DFT results

monoclinic Fe₉Ge in #12, (010) surface, 4.0 Å film by HSE06 → density of states within about 0.2 eV of the Fermi level 0.259 states/eV per atom, spin polarisation near the Fermi level 11.47 %, largest spin moment on one atom 3.267 μB
tetragonal Fr₂MoOCl₅ in #107, (100) surface, 7.3 Å film by r2SCAN → ionization potential 5.91 eV
Ti5Sn4 in P63/mcm by PBEsol → density of states within about 0.4 eV of the Fermi level 0.767 states/eV per atom
monoclinic Ge₈Si₅C₃ in #8, neutral Va_Si center (site 5 of 5), 48-atom cell by HSE12s → density of states within about 0.4 eV of the Fermi level 0.177 states/eV per atom